{"formula": "SnSb2Te4", "case": "two-dimensional crystal, 180°-twisted bilayer with Te directly above non-interfacial Te", "xc": "rVV10", "remark": "doubtful", "E_vac − E_VBM [eV]": 4.9}
{"formula": "Bi2SeTe2", "case": "two-dimensional crystal, bilayer, parallel stacking, Te over Se", "xc": "DFT-LDA", "remark": "doubtful", "E_vac − E_VBM [eV]": 5.8}